Calculated properties

Q: What does PET-MAD-S 1.6 (machine-learned potential) give for a neutral Ru monovacancy (V_{Ru}) in cubic Hf2Ru6C in Fm-3m, no. 225 (36-atom cell, from the pure elements)?
A: The defect formation energy is 1.88 eV.